DFT results

crystal, space group, theory, result, experiment
NaLaPdO3, C2/m, r2SCAN, calculated density 6.18 g/cm3; energy relative to competing phases 40 meV atom⁻¹; cohesive energy of the solid 5.08 eV per atom, -
NdZnI, P-3m1, rev-vdW-DF2, calculated density 6.11 g/cm3; energy relative to competing phases 3 meV atom⁻¹; density of states at the Fermi energy 0.86 per eV per atom, -
LaNiSi3, "I4mm, #107", r2SCAN, calculated density 5.52 g/cm3; energy relative to competing phases 1 meV atom⁻¹; cohesive energy of the solid 5.18 eV per atom; density of states at the Fermi energy 0.21 per eV per atom, -
UZr4N5, I4/m, r2SCAN, calculated density 8.93 g/cm3; energy relative to competing phases 27 meV atom⁻¹; cohesive energy of the solid 7.08 eV per atom; density of states at the Fermi energy 0.39 per eV per atom, -
Mg2Nb2O7, C2/m, r2SCAN, calculated density 3.88 g/cm3; energy relative to competing phases 65 meV atom⁻¹; cohesive energy of the solid 6.22 eV per atom, -
Sc4AgIn3, "Im-3m, #229", r2SCAN, calculated density 6.01 g/cm3; energy relative to competing phases 23 meV atom⁻¹; cohesive energy of the solid 3.74 eV per atom; density of states at the Fermi energy 0.75 per eV per atom, -
Ba16Hf7RuO32, "P4/mmm, #123", PBE0, calculated density 7.29 g/cm3; energy relative to competing phases -4 meV atom⁻¹, -
Ag2MgGeO4, "I-4, #82", r2SCAN, calculated density 5.70 g/cm3; energy relative to competing phases 42 meV atom⁻¹; cohesive energy of the solid 4.32 eV per atom, -
γ-yttrium disilicate, -, r2SCAN, calculated density 4.05 g/cm3; energy relative to competing phases -22 meV atom⁻¹; cohesive energy of the solid 6.91 eV per atom, "density = 4.04 g/cm³ (γ, theoretical (X-ray) density)"
Ge2As2Se5, "P-3m1, #164", r2SCAN+rVV10, calculated density 5.64 g/cm3; energy relative to competing phases 98 meV atom⁻¹; cohesive energy of the solid 3.21 eV per atom, -
K2CuCl5, "I4mm, #107", r2SCAN+rVV10, calculated density 2.54 g/cm3; energy relative to competing phases 38 meV atom⁻¹; cohesive energy of the solid 3.03 eV per atom, -
Sc6GeS3, C2/m, r2SCAN, calculated density 3.52 g/cm3; energy relative to competing phases 97 meV atom⁻¹; cohesive energy of the solid 5.11 eV per atom; density of states at the Fermi energy 0.63 per eV per atom, -
Ba2PtSb2, C2/m, r2SCAN+rVV10, calculated density 7.12 g/cm3; energy relative to competing phases 30 meV atom⁻¹; cohesive energy of the solid 4.34 eV per atom; density of states at the Fermi energy 0.38 per eV per atom, -
Sr2CoSi2O7, "P-42_1m, #113", r2SCAN+U, calculated density 4.01 g/cm3; energy relative to competing phases -17 meV atom⁻¹, -
AuAl, Pnma, r2SCAN, calculated density 10.77 g/cm3; energy relative to competing phases 5 meV atom⁻¹; cohesive energy of the solid 3.91 eV per atom; density of states at the Fermi energy 0.23 per eV per atom, "AuAl (monoclinic B31, P21/m): density = 10.7 g/cm³"
scheelite LuCrO4, -, r2SCAN+U, calculated density 7.17 g/cm3; energy relative to competing phases 7 meV atom⁻¹, -